Computed values

Task: estimate the TASK result for HgZn3S4 in R3m.
Answer: calculated band-gap energy 2.02 eV

Task: estimate the r2SCAN result for the Zr-Ga-Al compound ZrGaAl in Pmma.
Answer: ρ 5.804 g/cc, avg. NN distance rNN 2.603 Å, lattice constant a 4.195 Å, b 3.528 Å, unit-cell edge length c 7.266 Å and average Zr-site bond length (14 nearest neighbors) 3.072 Å